Simulation summary

At the transition-state theory on r2SCAN+rVV10 level, the etch step CH3F(g) → CH (on 2 Al and 2 Ru) + F (on 1 Al) + 2 H (each on 1 Al and 2 Ru) (CH3F breaking its C-F bond) on clean RuAl(110) surface (1.00 nm² cell) (remark: not checked against measurements; other bonds change too; r2SCAN+rVV10's magnetism here may be an artefact; the saddle may be that of another motion) shows a log10 r (r in s⁻¹ per free site) from the gas phase at 1 Torr, 25 °C of 1.4, a log10 r (r in s⁻¹ per free site) from the gas phase at 1 Torr, 250 °C of 2.0, a log10 r (r in s⁻¹ per free site) from the gas phase at 1 Torr, 600 °C of 2.6, a lg(k/s⁻¹) at 25 °C, reactant already adsorbed of 5.6, a lg(k/s⁻¹) at 250 °C, reactant already adsorbed of 8.5 and a lg(k/s⁻¹) at 600 °C, reactant already adsorbed of 10.1. According to transition-state theory on r2SCAN+rVV10, the etch step HF(g) → F (on 1 In) + H (on 1 As) (HF splitting its H-F bond, starting over In and As) on pristine InAs(110) (1.57 nm² cell) (remark: not checked against measurements) has a log₁₀ of the barrier-crossing rate (s⁻¹ per free site) from the gas phase at 600 °C and 1 Torr of 4.3, a log10 of the rate constant in s⁻¹ for passage from the adsorbed state through the TS at 25 °C of 6.9, a log10 of the rate constant in s⁻¹ for passage from the adsorbed state through the TS at 250 °C of 9.3 and a log10 of the rate constant in s⁻¹ for passage from the adsorbed state through the TS at 600 °C of 10.6.